Computed values

At the B3LYP-D4/C-PCM with 12 explicit outer waters level, [RuO2(C4H4O6)(H2O)] in water (trigonal bipyramidal, triplet, ligand bound by 1 alcohol O and 1 carboxyl O, protonated at alcohol O and carboxyl O; ligand, in any protonation state: L-tartrate) shows a ⟨r(Ru–O_alc)⟩ of 1.874 Å, a mean ruthenium–carboxyl oxygen bond length of 2.024 Å, a mean Ru–oxo bond distance of 1.711 Å, an average Ru–O distance to the coordinated water molecules of 2.064 Å, a number of solute–outer water hydrogen bonds with the solute as donor of 4 and a number of hydrogen bonds accepted from outer-sphere water molecules of 3.